DFT results

We ran HSE06 ΔSCF on r2SCAN+rVV10 geometries on a C atom (in C8H20HfN2; bonded to 3 H and C; one of 4 alike) of the adsorbed product of the step O-H* + O-Hf(NEt2)3* → (O)2Hf(NEt2)2* + HNEt2 (earlier: Hf(NEt2)4 binds at O-H and loses NEt2 as HNEt2) on amorphous SiO2 with 4.1 OH groups/nm² (surface coverage 0.69 nm⁻²) (remark: not checked against measurements; one small patch, and a learned potential made the glass; the surface is metastable, as it has a lower form; the product may have lower forms) and found that its core-level C 1s binding-energy shift (relative to C bonded to 3 H and C in gaseous Hf(NEt2)4) is -0.34 eV.
When a C atom (bonded to 2 H, N and C; one of 3 alike) of intact adsorbed NEt3 on hydroxylated monoclinic HfO2(-111), with 2.3 terminal OH and 2.3 bridging OH per nm² (coverage 0.76 per nm²) is calculated with HSE06 ΔSCF on r2SCAN+rVV10 geometries (remark: not checked against measurements), the core-level C 1s binding-energy shift (relative to C bonded to 2 H, N and C in gaseous NEt3) is -0.45 eV.
When a C atom (bonded to 3 H and Ga; C-Ga 1.97 Å; one of 2 alike) of intact adsorbed GaMe3 on Ru(0001), with a quarter layer of O in hcp hollows (2×2) (coverage 0.99 per nm²) is calculated with r2SCAN ΔSCF on r2SCAN+rVV10 geometries (remark: not checked against measurements; at best metastable, as a reacted form is lower), the work-function-corrected C 1s BE shift (adsorbate-free surface Φ added) relative to C coordinated to 3 H and one Ga in trimethylgallium (TMG) vapor is -1.52 eV, the initial-state part of the C 1s shift (relative to C bonded to 3 H and Ga in gaseous GaMe3, after adding the adsorbate-free surface's work function) is 0.23 eV and the final-state (screening) part of the C 1s shift (relative to C bonded to 3 H and Ga in gaseous GaMe3, after adding the adsorbate-free surface's work function) is -1.75 eV.